unimolecular decomposition of WSF(g) to WS(g) and F(g) | CCSD(T)//ωB97X-D3(BJ) (remark: not checked against measurements; a ground state's spin is unsure) | bond dissociation energy (BDE) at 0 K: 5.89 eV
amorphous Ga-Zn-O with Ga:Zn = 5:1, Ga atom (neighbours O at 1.82, 1.83, 1.86 and 1.88 Å; H at 2.19 Å; nearest metal Ga at 3.01 Å; 2.19 Å from the defect) at interstitial H (charge 0; as H on metal; nearest metals Zn at 1.9 Å, Ga at 1.9 Å, Ga at 2.2 Å, Ga at 2.9 Å and Zn at 2.9 Å) | HSE06 on r2SCAN geometries (remark: a learned potential made the glass; this form is never the stable one in HSE06) | s-orbital spin population in the atom's PAW sphere: -0.004 electrons | l = 1 projected spin population in the atom's PAW augmentation sphere: -0.006 electrons | d contribution to the atomic spin moment inside the PAW sphere: 0.000 electrons
the gas-phase reaction AsMe2I → AsMe2 + I | PBE0-D3(BJ) | initial-state As-I bond length for the ligand that is lost: 2.568 Å | total bond order to the leaving ligand (Wiberg-Mayer analysis): 0.94 | inverse compliance constant of the breaking bond: 153 N/m | total Bader charge of the departing ligand in the reactant complex: -0.31 e | electronic dissociation energy to unrelaxed fragments: 260 kJ/mol
gas-phase ligand exchange Mo(CH2CHCH2)Cp(CO)2 + SiH2Cl2 → MoCpCl(CO)2 + SiH2ClCH2CHCH2 | transition-state theory with Eckart tunneling on r2SCAN-D4//ωB97X-D3(BJ) (remark: not checked against measurements; part of the path wasn't followed, so the barrier may be higher) | log10 of the bimolecular rate constant in cm³/(molecule·s) at 100 °C (high-pressure limit): -36.1 | log10 of the bimolecular rate constant in cm³/(molecule·s) at 200 °C (high-pressure limit): -31.7 | log10 of the bimolecular rate constant in cm³/(molecule·s) at 300 °C (high-pressure limit): -28.9 | log10 of the bimolecular rate constant in cm³/(molecule·s) at 400 °C (high-pressure limit): -26.8